DFT results

| compound | space group | system | method | remark | result |
|---|---|---|---|---|---|
| rhombohedral lanthanum aluminate | R-3c | Er substituting for Al (ErAl), Δμi = 0 for all elements, relative to the elemental phases | r²SCAN with HSE06 band edges | the guest's 4f shell is frozen; not checked against measurements | midgap formation energy 1.77 eV; energetically most favorable charge state, Fermi level halfway between VBM and CBM 0.00 e |
| indium aluminum phosphide InAlP2 | P-4m2 | Te substituting for P (TeP), Δμi = 0 for all elements, relative to the elemental phases | rev-vdW-DF2 with HSE06 band edges | not converged with the cell's size; not checked against measurements | midgap formation energy 0.67 eV; energetically most favorable charge state, Fermi level halfway between VBM and CBM 1 e |
| Bi3 Sb1 Te6 | R-3m | Ge substituting for Te (GeTe), ordered alloy, 6c, Bi×3 at 3.07 Å on average, optimal growth conditions for the defect, Δμ_Ge = 0 eV, Δμ_Te = -0.22 eV (elemental reference) | r²SCAN+rVV10 with HSE06 band edges | not checked against measurements | midgap formation energy 1.48 eV |
| alpha-molybdenum trioxide | Pnma | Se substituting for O (SeO), 4c site, 1 molybdenum neighbours, average distance 1.67 Å, chemical potentials fixed at the pure-element values | r²SCAN+rVV10 with HSE06 band edges | not checked against measurements | midgap formation energy 2.50 eV; energetically most favorable charge state, Fermi level halfway between VBM and CBM 4 e |
| InAl3As4 | P-43m | vanadium (V, which isn't a vacancy) on Al's site, an ordered alloy, with the pure elements as reservoirs | rev-vdW-DF2 with HSE06 band edges | not checked against measurements | midgap formation energy 1.70 eV; energetically most favorable charge state, Fermi level halfway between VBM and CBM 0.00 e |
| stibnite antimony trisulfide | - | Mo substituting for Sb (MoSb), 4c site, 5 sulfur neighbours, average distance 2.70 Å, chemical potentials fixed at the pure-element values | r²SCAN+rVV10 with HSE06 band edges | not checked against measurements | midgap formation energy -0.12 eV; energetically most favorable charge state, Fermi level halfway between VBM and CBM 0.00 e |
| gallium aluminum phosphide Ga3AlP4 | P-43m | Li in an interstitial position (Li_i), ordered structure, atoms exchanged with the bulk elements | rev-vdW-DF2 with HSE06 band edges | a lower state may be missing; not checked against measurements | midgap formation energy -0.21 eV; energetically most favorable charge state, Fermi level halfway between VBM and CBM 1 e |
| cristobalite-like germanium diselenide | I-42d | Au substituting for Ge (AuGe), Δμi = 0 for all elements, relative to the elemental phases | r²SCAN+rVV10 with HSE06 band edges | not checked against measurements | midgap formation energy 2.12 eV; energetically most favorable charge state, Fermi level halfway between VBM and CBM -1 e |
| LiNbO3-type lithium tantalate | - | Cd substituting for Li (CdLi), Δμi = 0 for all elements, relative to the elemental phases | HSE06 | not checked against measurements | midgap formation energy 2.15 eV; energetically most favorable charge state, Fermi level halfway between VBM and CBM 1 e; formation energy in the +1 charge state with the Fermi level at the valence band maximum -0.56 eV |
| ScAl7N8 | Cm | Ag on Al's site, an ordered alloy, on the 2a site with 4 N neighbours at a mean 1.91 Å, with the pure elements as reservoirs | rev-vdW-DF2 with HSE06 band edges | not checked against measurements | midgap formation energy 6.38 eV; energetically most favorable charge state, Fermi level halfway between VBM and CBM -2 e |
| boron carbide | Cm | Bi substituting for C (BiC), substitutional 2a site bonded to 6 B, mean bond length at the site 1.74 Å, atoms exchanged with the pure elemental phases | HSE06 | not checked against measurements | midgap formation energy 8.36 eV; energetically most favorable charge state, Fermi level halfway between VBM and CBM 1 e; formation energy in the +1 charge state with the Fermi level at the valence band maximum 6.46 eV; formation energy in the -1 charge state with the Fermi level at the valence band maximum 12.17 eV |
| luzonite Ga3AlAs4 | - | H substituting for As (HAs), ordered structure, atoms exchanged with the bulk elements | HSE06 | not checked against measurements | midgap formation energy 3.39 eV; energetically most favorable charge state, Fermi level halfway between VBM and CBM 0.00 e; formation energy in the +2 charge state with the Fermi level at the valence band maximum 2.01 eV; formation energy in the 0 charge state with the Fermi level at the valence band maximum 3.39 eV; formation energy in the -2 charge state with the Fermi level at the valence band maximum 5.79 eV |
| magnesium cadmium telluride Mg3CdTe4 | P-43m | Ca substituting for Mg (CaMg), ordered structure, atoms exchanged with the bulk elements | HSE06 | not checked against measurements | midgap formation energy -0.81 eV; energetically most favorable charge state, Fermi level halfway between VBM and CBM 0.00 e; formation energy in the 0 charge state with the Fermi level at the valence band maximum -0.81 eV |
| magnesium zinc selenide MgZn3Se4 | P-43m | Si substituting for Se (SiSe), ordered structure, atoms exchanged with the bulk elements | r²SCAN with HSE06 band edges | not checked against measurements | midgap formation energy 4.51 eV; energetically most favorable charge state, Fermi level halfway between VBM and CBM 0.00 e |
| Ge4 S1 Se3 | P-1 | Co substituting for Ge (CoGe), ordered alloy, Wyckoff position 2i, coordination 1 S + 2 Se, d_avg = 2.53 Å, Δμ = 0 relative to the pure elements | r²SCAN+rVV10 with HSE06 band edges | not checked against measurements | midgap formation energy 0.54 eV; energetically most favorable charge state, Fermi level halfway between VBM and CBM -1 e |
| Al2 As1 Sb1 | P-4m2 | Cu substituting for Al (CuAl), ordered structure, atoms exchanged with the bulk elements | r²SCAN+rVV10 with HSE06 band edges + a polaron self-interaction correction | not checked against measurements | midgap formation energy 1.89 eV; energetically most favorable charge state, Fermi level halfway between VBM and CBM -1 e |
| Al4 As1 Sb3 | P-43m | Rh substituting for Al (RhAl), ordered structure, atoms exchanged with the bulk elements | r²SCAN+rVV10 with HSE06 band edges | a lower state may be missing; not checked against measurements | midgap formation energy 1.79 eV; energetically most favorable charge state, Fermi level halfway between VBM and CBM 0.00 e |
| rhombohedral barium titanate | R3m | Na substituting for Ti (NaTi), Δμi = 0 for all elements, relative to the elemental phases | r²SCAN with HSE06 band edges | not checked against measurements | midgap formation energy 6.94 eV; energetically most favorable charge state, Fermi level halfway between VBM and CBM -3 e |
| rutile MgF2 | P42/mnm | Rh on Mg's site, with the pure elements as reservoirs | r²SCAN with HSE06 band edges | not checked against measurements | midgap formation energy 7.79 eV; energetically most favorable charge state, Fermi level halfway between VBM and CBM 0.00 e |
| S3 Se1 Zn4 | P-43m | Pd in an interstitial position (Pd_i), ordered structure, atoms exchanged with the bulk elements | rev-vdW-DF2 with HSE06 band edges | a lower state may be missing; not checked against measurements | midgap formation energy 1.79 eV; energetically most favorable charge state, Fermi level halfway between VBM and CBM 0.00 e |
| 2H-molybdenum ditelluride | P6_3/mmc | Sc substituting for Mo (ScMo), Δμi = 0 for all elements, relative to the elemental phases | rev-vdW-DF2 with HSE06 band edges | not checked against measurements | midgap formation energy -0.80 eV; energetically most favorable charge state, Fermi level halfway between VBM and CBM -1 e |
| orthorhombic lead zirconate | - | Ge substituting for Zr (GeZr), Δμi = 0 for all elements, relative to the elemental phases | rev-vdW-DF2 with HSE06 band edges | not checked against measurements | midgap formation energy 5.88 eV; energetically most favorable charge state, Fermi level halfway between VBM and CBM 0.00 e |
| galena (lead sulfide) | - | Al substituting for Pb (AlPb), Δμi = 0 for all elements, relative to the elemental phases | HSE06 | not checked against measurements | midgap formation energy -0.93 eV; energetically most favorable charge state, Fermi level halfway between VBM and CBM 1 e; formation energy in the +1 charge state with the Fermi level at the valence band maximum -1.33 eV |
| bromellite (beryllium oxide) | - | Re substituting for Be (ReBe), Δμi = 0 for all elements, relative to the elemental phases | HSE06 | a hybrid suits this metal reservoir poorly; not checked against measurements | midgap formation energy 10.90 eV; energetically most favorable charge state, Fermi level halfway between VBM and CBM 1 e; formation energy in the +4 charge state with the Fermi level at the valence band maximum 0.47 eV; formation energy in the +3 charge state with the Fermi level at the valence band maximum 0.71 eV; formation energy in the +2 charge state with the Fermi level at the valence band maximum 2.79 eV; formation energy in the +1 charge state with the Fermi level at the valence band maximum 6.12 eV |